First-principles data

GGA-PBEsol run on cubic perovskite RbPbBr₃, using the CsPbBr₃ cell parameters finished: electron band mass = 0.19 m_0
DFT-LDA run on ilmenite-type MgGeO₃, uniaxial [112̄0] strain of +0.75% finished: electron band mass = 0.35 m_0
GLLB-SC run on NaI (Fm3̄m) finished: electron band mass = 0.31 m_0
GGA-PBEsol run on β-tridymite SiO2 (P63/mmc), -2.4% biaxial strain in the (0001) plane finished: electron band mass = 0.60 m_0; vs expt.: SiO2 (amorphous): electron mass 0.5 m_e (film, tunnelling effective mass, thermally grown thin oxide, Fowler-Nordheim tunnelling)
GGA-PBE run on W3MoTe8 (P-6m2), +1.2% uniaxial strain along [11-20] (remark: doubtful) finished: electron band mass = 0.80 m_0
DFT-LDA run on AsI3 (R-3), +2% uniaxial strain along [1-100], other dimensions held finished: electron band mass = 0.74 m_0
optB86b-vdW run on 4H-SnS2 (P63mc) finished: electron band mass = 0.39 m_0
mBJ run on ordered In₀.₂Al₀.₈N (R3̄m), under biaxial strain of -0.75% in the (0001) plane (remark: doubtful) finished: electron band mass = 0.48 m_0
LDA+U run on Ba₂TiPbO₆ (Amm2), +3% biaxial strain parallel to (001), zero out-of-plane strain finished: electron band mass = 0.47 m_0
GGA-PBE run on Cs₃HBr₂ (P6̄m2) finished: electron band mass = 0.44 m_0
GGA-PBEsol run on ordered Hg₀.₂Cd₀.₄Zn₀.₄S (R3m), under biaxial strain of +2% in the (0001) plane finished: electron band mass = 0.09 m_0
DFT-LDA run on In3Ga5Se8, sheet, -1% biaxial strain in its plane finished: electron band mass = 0.16 m_0